First-principles data

Formula & Symmetry & System & experimental value & Method & Remark & Surface energy [J/m²] \\
\hline
SnHfO4 (1 0 0) & Cmmm, No. 65 & 13.4 Å thick film & - & PBEsol & doubtful: it includes the strain energy of another functional's geometry & 1.04 \\
Al2Sc3N5 (1 1 0) & I4/mmm, No. 139 & 4.3 Å thick film & - & PBEsol & - & 1.22 \\
thenardite (sodium sulphate) & Fddd, No. 70 & (0 0 1)-oriented surface, 15.6 Å thick film & - & PBE & - & 0.29 \\
YNbO4 & P2/c & (001) surface, 5.3 Å film & - & PBE & doubtful: it includes the strain energy of another functional's geometry & 0.71 \\
wurtzite MgTe & P63mc & (11-20) surface, 11.5 Å film & - & PET-OMAD-S+D3(BJ) (machine-learned potential) & - & 0.52 \\
beta-Ge3N4 & P63/m & (0001) surface, 7.7 Å film & - & PET-OMAD-S (machine-learned potential) & - & 2.10 \\
NiSi2 & Fm-3m & (111) surface, 15.6 Å film & - & PBEsol & - & 1.22 \\
NbNO & I41md & (100) surface, 5.9 Å film & - & PBE & doubtful: it includes the strain energy of another functional's geometry & 0.73 \\
ZrO2 & Pca21 & (100) surface, 13.3 Å film & ZrO2 (amorphous): mean surface energy 0.7 J/m² (surface enthalpy, derived from calorimetric data) & MACE-MPA-0 (machine-learned potential) & doubtful & 0.98 \\
IrTe2 (iridium ditelluride) & C2/m, No. 12 & (1 0 0)-oriented surface, 10.0 Å thick film & - & r2SCAN & doubtful: it includes the strain energy of another functional's geometry & 0.61 \\
α-HgNa (0 0 1) & - & 10.7 Å thick film & - & PET-OMat-S (machine-learned potential) & - & 0.24 \\
α-MoB2 & P6/mmm & (11-20) surface, 7.5 Å film & - & vdW-DF-cx & doubtful: it includes the strain energy of another functional's geometry & 2.80 \\
Ga3PAs2 (10-10) & P6_3mc, No. 186 & 3.4 Å thick film & - & PBEsol & - & 0.53 \\
TaNbC & P3m1 & (11-20) surface, 6.3 Å film & - & PET-OMAD-S (machine-learned potential) & - & 3.38 \\
wurtzite aluminum phosphide (10-10) & P6_3mc, No. 186 & 10.0 Å thick film & - & PBEsol & - & 0.88 \\
MgSiO3 (magnesium metasilicate) & C2/m, No. 12 & (1 0 0)-oriented surface, 5.2 Å thick film & - & rigid-ion Morse (force field) & - & 1.17 \\